DFT results

NbW (space group Cmmm, orthorhombic), uniaxial ε_[010] = +1.5%, ε_⊥ = 0 | PBE | lowest optical phonon at the zone centre (negative if imaginary): 163.9 cm⁻¹
CuGaO₂ (space group P6₃/mmc, hexagonal), cell parameters taken from CuAlO₂ | PBE | calculated band gap: 1.39 eV; vs experiment: unstrained CuGaO2 (delafossite): optical gap 3.6 eV (direct absorption edge)
Sn₂CSe₆ (space group C222, orthorhombic) | PBEsol+D3(BJ) | volume: 31.5 Å³ per atom
SiGe (space group P3m1) | r2SCAN (remark: doubtful: it includes the strain energy of another functional's geometry) | formation energy: 0.02 eV per atom